DFT results

compound; case; theory; remark; log10 of the prefactor of the reaction from the adsorbed state in s⁻¹ at 250 °C; lg(k/s⁻¹) for the reaction starting from the adsorbed state, 250 °C
a-Al2O3 slab with 7.2 surface OH per nm²; reaction O-H* + HfCp2Me2 → O-Hf(C5H5)Me2* + CpH (HfCp2Me2 = bis(cyclopentadienyl)dimethylhafnium), 1.11 nm² slab cell, gas phase at 10 Pa; transition-state theory on r2SCAN+rVV10; "this method missed its lab check on sticking probabilities; a lower path may exist; includes a surface proton's move; one patch of a glass that a learned potential made; the slab has a lower form; with estimated vibrations"; 13.0; 6.1